First-principles data

Within scalar-relativistic CCSD(T), an isolated neutral Pt–Pb atom pair (lowest electronic state found, relative to the separate atoms) (remark: not checked against measurements; lacks spin-orbit coupling, which matters here) is found to have an E_int at R = 2 Å of -0.649 eV and an E_int at R = 2.2 Å of -3.473 eV.